{"compound": "(100) orthorhombic RuNbO4 surface", "space_group": "Cmmm, no. 65", "system": "13.0 Å slab", "method": "optB88-vdW", "E_vac − EF [eV]": 5.12}
{"compound": "(11-20) trigonal NbAlMo surface", "space_group": "P3m1, no. 156", "system": "4.5 Å slab", "method": "GGA-PBEsol", "E_vac − EF [eV]": 4.48}
{"compound": "Ta2W2Mo", "space_group": "Fmm2", "system": "(010) surface, 9.1 Å film", "method": "GGA-PBEsol", "E_vac − EF [eV]": 4.83}
{"compound": "Au (gold)", "system": "(111) slab, approximately 7 Å thick, with Ni on the outermost Au sites", "method": "RPBE", "E_vac − EF [eV]": 4.62}
{"compound": "PbSi3CGe3", "space_group": "Cm", "system": "(010) surface, 7.7 Å film", "method": "DFT-LDA", "E_vac − EF [eV]": 4.07}
{"compound": "monoclinic MoReS4", "space_group": "Pm, no. 6", "system": "two-dimensional crystal, 1-layer", "method": "PBE+D3(BJ)", "E_vac − EF [eV]": 4.47}
{"compound": "(001) rock-salt hafnium(III) nitride surface", "space_group": "Fm-3m, no. 225", "system": "13.6 Å slab", "experiment": "HfN (Fm-3m): work function 3.7 eV", "method": "r²SCAN", "E_vac − EF [eV]": 2.11}
{"compound": "trigonal HfSTe", "space_group": "P3m1, no. 156", "system": "two-dimensional crystal, N = 2 layers", "method": "rev-vdW-DF2", "remark": "doubtful", "E_vac − EF [eV]": 5.13}